rev-vdW-DF2//r2SCAN+rVV10 predicts that the reaction GaCl3(g) → GaCl2* + Cl* (dissociative adsorption) at two atoms of one trimer (bare As and bare As) on bare (111)B face of GaAs reconstructed with 2×2 periodicity (1.66 nm² cell) (remark: not checked against measurements) has an adsorption energy before reaction (negative if bound) of -0.78 eV and a reaction energy (from the separated reactants to the product) of -0.35 eV.